a-InGaZnO4, O atom (neighbours Ga at 1.86 Å (which has 5 O), Zn at 1.93 Å (4 O), Zn at 1.98 Å (5 O)), undefected host, quenched structure no. 6, broadening width 1 eV, energies corrected to reproduce the experimental peak in ZnO
functional: r2SCAN with a full core hole
remark: such values missed their lab check; a learned potential made the glass
E_onset (O K-edge, σ = 0.25 Mb): 531.86 eV
E_centroid (O K-edge XAS, 528–548 eV): 538.58 eV
oxygen K-edge absorption peak energy (1st of 3 peaks): 534.2 eV
O K-edge XAS peak position (peak 2 of 3): 540.2 eV
O K-edge XANES peak position (peak 3 of 3): 545.8 eV

a-In2O3, mean spectrum of 32 random O atoms, pristine, broadened by 1 eV, energies aligned to the experimental peak of ZnO
functional: r2SCAN with half a core hole
remark: such values missed their lab check; a learned potential made the glass
E_onset (O K-edge, σ = 0.25 Mb): 531.33 eV
E_centroid (O K-edge XAS, 528–548 eV): 538.35 eV
oxygen K-edge absorption peak energy (1st of 2 peaks): 533.6 eV
O K-edge XAS peak position (peak 2 of 2): 538.0 eV

amorphous indium zinc oxide with an atomic In:Zn ratio of 1:3, O atom (neighbours Zn at 1.88 Å (which has 3 O), Zn at 2.06 Å (4 O), Zn at 2.06 Å (4 O), In at 2.19 Å (6 O)), undefected host, quenched structure no. 4, broadening width 1 eV, energies corrected to reproduce the experimental peak in ZnO
functional: r2SCAN with a full core hole
remark: such values missed their lab check; a learned potential made the glass
E_onset (O K-edge, σ = 0.25 Mb): 531.96 eV
E_centroid (O K-edge XAS, 528–548 eV): 538.40 eV
oxygen K-edge absorption peak energy (1st of 3 peaks): 533.5 eV
O K-edge XAS peak position (peak 2 of 3): 536.4 eV
O K-edge XANES peak position (peak 3 of 3): 546.0 eV

amorphous In-Ga-Zn oxide (In:Ga:Zn = 1:1:4), O atom (neighbours Ga at 1.82 Å (which has 4 O), Ga at 1.87 Å (4 O), Zn at 2.02 Å (5 O)), defect-free, quenched sample 2, rearranged to a lower form, 1 eV broadening, energy scale calibrated to ZnO's measured peak
functional: LAK with a full core hole on r2SCAN geometries
remark: such values missed their lab check; a learned potential made the glass
E_onset (O K-edge, σ = 0.25 Mb): 532.16 eV
E_centroid (O K-edge XAS, 528–548 eV): 538.81 eV
oxygen K-edge absorption peak energy (1st of 3 peaks): 535.0 eV
O K-edge XAS peak position (peak 2 of 3): 537.7 eV
O K-edge XANES peak position (peak 3 of 3): 544.0 eV

amorphous InGaZnO_x (In/Ga/Zn molar ratio 1/1/2), O atom (neighbours Ga at 1.91 Å (which has 5 O), Zn at 1.92 Å (4 O), In at 2.09 Å (6 O), Zn at 2.43 Å (5 O)), undefected host, quenched structure no. 3, broadening width 1 eV, energies corrected to reproduce the experimental peak in ZnO
functional: r2SCAN with a full core hole
remark: such values missed their lab check; a learned potential made the glass
E_onset (O K-edge, σ = 0.25 Mb): 532.01 eV
E_centroid (O K-edge XAS, 528–548 eV): 538.69 eV
oxygen K-edge absorption peak energy (1st of 4 peaks): 533.6 eV
O K-edge XAS peak position (peak 2 of 4): 535.9 eV
O K-edge XANES peak position (peak 3 of 4): 539.1 eV
position of the 4th of 4 absorption peaks at the O K edge: 544.9 eV

amorphous In-Ga-Zn oxide (In:Ga:Zn = 2:1:2), O atom (neighbours Zn at 1.90 Å (which has 4 O), Zn at 2.05 Å (4 O), In at 2.14 Å (6 O); 2.98 Å from the defect) at an O vacancy (charge +2; the missing O was bonded to 1 In, 1 Ga and 1 Zn; nearest metals Zn at 2.3 Å, Ga at 2.7 Å, In at 3.0 Å, In at 3.1 Å and Ga at 3.4 Å), 1 eV broadening, energy scale calibrated to ZnO's measured peak
functional: LAK with a full core hole on r2SCAN geometries
remark: such values missed their lab check; a learned potential made the glass
E_onset (O K-edge, σ = 0.25 Mb): 531.22 eV
E_centroid (O K-edge XAS, 528–548 eV): 538.02 eV
oxygen K-edge absorption peak energy (1st of 3 peaks): 533.0 eV
O K-edge XAS peak position (peak 2 of 3): 537.0 eV
O K-edge XANES peak position (peak 3 of 3): 542.9 eV

amorphous In-Ga oxide (In:Ga = 3:1), O atom (neighbours In at 2.11 Å (which has 6 O), In at 2.17 Å (6 O), In at 2.17 Å (6 O)), defect-free, quenched sample 4, 1 eV broadening, energy scale calibrated to ZnO's measured peak
functional: r2SCAN with half a core hole
remark: such values missed their lab check; a learned potential made the glass
E_onset (O K-edge, σ = 0.25 Mb): 531.36 eV
E_centroid (O K-edge XAS, 528–548 eV): 538.23 eV
oxygen K-edge absorption peak energy (1st of 2 peaks): 533.3 eV
O K-edge XAS peak position (peak 2 of 2): 538.2 eV

amorphous InGaZnO_x (In/Ga/Zn molar ratio 4/1/1), O atom (neighbours Zn at 2.00 Å (which has 4 O), In at 2.11 Å (5 O), In at 2.36 Å (5 O), In at 2.41 Å (5 O)), undefected host, quenched structure no. 3, broadening width 1 eV, energies corrected to reproduce the experimental peak in ZnO
functional: r2SCAN with a full core hole
remark: such values missed their lab check; a learned potential made the glass
E_onset (O K-edge, σ = 0.25 Mb): 531.37 eV
E_centroid (O K-edge XAS, 528–548 eV): 538.07 eV
oxygen K-edge absorption peak energy (1st of 2 peaks): 533.3 eV
O K-edge XAS peak position (peak 2 of 2): 538.0 eV

amorphous InGaZnO_x (In/Ga/Zn molar ratio 1/3/6), O atom (neighbours Zn at 1.90 Å (which has 5 O), Zn at 1.91 Å (4 O), Zn at 1.97 Å (4 O), Zn at 2.02 Å (4 O)), lower-energy rearrangement of defect-free quenched sample 4, with a broadening of 1 eV, photon energies calibrated to the peak measured for ZnO
functional: r2SCAN with half a core hole
remark: such values missed their lab check; a learned potential made the glass
E_onset (O K-edge, σ = 0.25 Mb): 532.52 eV
E_centroid (O K-edge XAS, 528–548 eV): 539.23 eV
oxygen K-edge absorption peak energy (1st of 3 peaks): 534.3 eV
O K-edge XAS peak position (peak 2 of 3): 536.7 eV
O K-edge XANES peak position (peak 3 of 3): 546.0 eV

amorphous indium zinc oxide with an atomic In:Zn ratio of 1:1, O atom (neighbours Zn at 1.96 Å (which has 4 O), In at 2.12 Å (5 O), In at 2.13 Å (5 O), In at 2.23 Å (5 O); 3.53 Å from the defect) at an O vacancy (charge +2; the missing O was bonded to 4 In; nearest metals In at 1.8 Å, In at 2.3 Å, In at 2.7 Å, In at 2.7 Å and In at 3.4 Å), smeared by 1 eV, energy axis anchored to the peak position measured for ZnO
functional: LAK with a full core hole on r2SCAN geometries
remark: such values missed their lab check; a learned potential made the glass; the structure isn't a minimum in HSE06; includes a lasting rearrangement of the glass
E_onset (O K-edge, σ = 0.25 Mb): 531.88 eV
E_centroid (O K-edge XAS, 528–548 eV): 538.46 eV
oxygen K-edge absorption peak energy (1st of 2 peaks): 533.4 eV
O K-edge XAS peak position (peak 2 of 2): 537.9 eV

amorphous In-Ga-Zn oxide (In:Ga:Zn = 4:2:3), O atom (neighbours Zn at 2.02 Å (which has 5 O), Zn at 2.04 Å (4 O), In at 2.17 Å (6 O), In at 2.21 Å (5 O)), defect-free, quenched sample 3, 1 eV broadening, energy scale calibrated to ZnO's measured peak
functional: LAK with a full core hole on r2SCAN geometries
remark: such values missed their lab check; a learned potential made the glass
E_onset (O K-edge, σ = 0.25 Mb): 531.66 eV
E_centroid (O K-edge XAS, 528–548 eV): 538.37 eV
oxygen K-edge absorption peak energy (1st of 4 peaks): 533.3 eV
O K-edge XAS peak position (peak 2 of 4): 537.0 eV
O K-edge XANES peak position (peak 3 of 4): 538.9 eV
position of the 4th of 4 absorption peaks at the O K edge: 542.1 eV

amorphous InGaZnO_x (In/Ga/Zn molar ratio 5/1/6), O atom (neighbours Zn at 1.92 Å (which has 4 O), In at 2.15 Å (5 O), In at 2.25 Å (6 O), In at 2.33 Å (6 O)), undefected host, quenched structure no. 4, broadening width 1 eV, energies corrected to reproduce the experimental peak in ZnO
functional: r2SCAN with a full core hole
remark: such values missed their lab check; a learned potential made the glass
E_onset (O K-edge, σ = 0.25 Mb): 531.70 eV
E_centroid (O K-edge XAS, 528–548 eV): 538.24 eV
oxygen K-edge absorption peak energy (1st of 3 peaks): 533.5 eV
O K-edge XAS peak position (peak 2 of 3): 539.0 eV
O K-edge XANES peak position (peak 3 of 3): 545.0 eV

amorphous indium gallium oxide with an atomic In:Ga ratio of 1:1, O atom (neighbours Ga at 1.86 Å (which has 4 O), In at 2.12 Å (5 O), In at 2.24 Å (6 O), In at 2.59 Å (6 O)), undefected host, quenched structure no. 2, broadening width 1 eV, energies corrected to reproduce the experimental peak in ZnO
functional: r2SCAN with half a core hole
remark: such values missed their lab check; a learned potential made the glass
E_onset (O K-edge, σ = 0.25 Mb): 531.88 eV
E_centroid (O K-edge XAS, 528–548 eV): 538.69 eV
oxygen K-edge absorption peak energy (1st of 3 peaks): 533.3 eV
O K-edge XAS peak position (peak 2 of 3): 537.4 eV
O K-edge XANES peak position (peak 3 of 3): 545.8 eV

amorphous InGaZnO_x (In/Ga/Zn molar ratio 10/1/1), O atom (neighbours Ga at 1.93 Å (which has 5 O), In at 2.09 Å (5 O), In at 2.13 Å (4 O), In at 2.50 Å (7 O)), undefected host, quenched structure no. 3, broadening width 1 eV, energies corrected to reproduce the experimental peak in ZnO
functional: LAK with a full core hole on r2SCAN geometries
remark: such values missed their lab check; a learned potential made the glass
E_onset (O K-edge, σ = 0.25 Mb): 531.93 eV
E_centroid (O K-edge XAS, 528–548 eV): 538.53 eV
oxygen K-edge absorption peak energy (1st of 2 peaks): 535.6 eV
O K-edge XAS peak position (peak 2 of 2): 539.5 eV

amorphous Ga2O3, O atom (of a hydroxyl; neighbours Ga at 2.01 Å (which has 5 O), Ga at 2.07 Å (5 O); H at 0.974 Å; 0.97 Å from the defect) at interstitial H (charge +1; as a hydroxyl; nearest metals Ga at 2.5 Å, Ga at 2.6 Å, Ga at 2.6 Å, Ga at 3.2 Å and Ga at 3.3 Å), 1 eV broadening, energy scale calibrated to ZnO's measured peak
functional: r2SCAN with half a core hole
remark: such values missed their lab check; a learned potential made the glass
E_onset (O K-edge, σ = 0.25 Mb): 534.02 eV
E_centroid (O K-edge XAS, 528–548 eV): 540.06 eV
oxygen K-edge absorption peak energy (1st of 4 peaks): 536.2 eV
O K-edge XAS peak position (peak 2 of 4): 537.8 eV
O K-edge XANES peak position (peak 3 of 4): 543.8 eV
position of the 4th of 4 absorption peaks at the O K edge: 546.4 eV

amorphous In-Ga-Zn oxide (In:Ga:Zn = 3:1:1), O atom (neighbours Ga at 1.90 Å (which has 5 O), Zn at 1.91 Å (4 O), Zn at 2.12 Å (5 O), In at 2.16 Å (6 O)), defect-free, quenched sample 1, 1 eV broadening, energy scale calibrated to ZnO's measured peak
functional: r2SCAN with half a core hole
remark: such values missed their lab check; a learned potential made the glass
E_onset (O K-edge, σ = 0.25 Mb): 532.46 eV
E_centroid (O K-edge XAS, 528–548 eV): 538.74 eV
oxygen K-edge absorption peak energy (1st of 2 peaks): 537.2 eV
O K-edge XAS peak position (peak 2 of 2): 539.6 eV